DFT results

We ran vdW-DF3-opt2 on GeSbAsTe (Pm) and found that its volume per atom is 27.3 Å^3/atom.
We ran DFT-r2SCAN on NaCuMn2F8 (P2) and found that its volume per atom is 12.2 Å^3/atom.
When K2Cd(N3)4 (I-4) is calculated with DFT-r2SCAN, the volume per atom is 18.0 Å^3/atom.
When mercury(I) oxide (No. 15) is calculated with r2SCAN+rVV10, the volume per atom is 20.8 Å^3/atom.
We ran r2SCAN+U on Fe2Cr2O9 (R-3) and found that its volume per atom is 18.1 Å^3/atom.
When rock-salt barium oxide is calculated with HSEsol, the volume per atom is 20.5 Å^3/atom.
When Mg2RuAg (No. 225) is calculated with DFT-r2SCAN, the volume per atom is 15.9 Å^3/atom.
We ran DFT-r2SCAN on V2CrIr4Zn (No. 123) and found that its volume per atom is 13.7 Å^3/atom.